DFT results

Cd2SeI2 in P-3m1; r²SCAN+D4 (remark: the crystal is unstable); energy required to liberate iodine as a solid 0.97 eV per I atom